DFT results

Compound, Functional, Minimum interfacial distance [Å], Interfacial dipole [eV]
Pnma Pt2Ge3(100) on F-43m YNiSb(110), r2SCAN+rVV10, 2.38, 1.07
Ti(10-10) [P6_3/mmc]/SrS(100) [Fm-3m] stack, r2SCAN+rVV10, 2.63, 2.16
Pm-3n V3Ge(100) on P4/nmm BaZrN2(001), r2SCAN+rVV10, 1.90, 2.82
Ho(0001) [P6_3/mmc]/GeSb2Te4(0001) [R-3m] stack, r2SCAN+rVV10, 2.96, -0.870